Computed values

compound	symmetry	case	functional	remark	result
GaN/Al₀.₆₈₇₅In₀.₃₁₂₅N heterojunction, coherently strained to (101̄0)-oriented GaN	-	-	HSE06 + spin-orbit coupling	this method failed a lab check: barrier for holes	valence band step from the second layer to the first layer 0.204 eV
ZrFeCoSn	F4̄3m	-	r2SCAN + spin-orbit coupling	-	MAE/V -0.36 MJ/m³; magnetocrystalline anisotropy energy -0.071 meV per magnetic atom
cubic CoSi(110)/cubic C(110)	-	-	r2SCAN+rVV10	this method failed a lab check: work of separation	work of separation 3.33 J/m^2
Tl₃AgI₅	P6̄2c	-	r2SCAN+rVV10 shifted to the HSE06 gap	-	α at 589 nm (direct transitions only) 26 per μm
Ga₂CrMoO₆	C2/c	-	r2SCAN+U	-	Néel temperature 16 K
VFe₄Ga₃	Fmmm	-	r2SCAN + spin-orbit coupling	-	MAE/V 0.0030 MJ/m³; magnetocrystalline anisotropy energy 0.0005 meV per magnetic atom
Sc₄NiRh₂Pt	R3̄m	-	r2SCAN	-	main component Vzz of the EFG tensor at Pt -1.41 ×10²¹ V/m²; Pt-site field-gradient asymmetry parameter 0.00
Rh₂Sn	Pnma	neutral Sn vacancy defect (Vac_{Sn}), tin-rich environment	r2SCAN	ends as Rh on Sn's site, 5.0 Å from a vacancy of Rh	defect formation enthalpy ΔHf 2.78 eV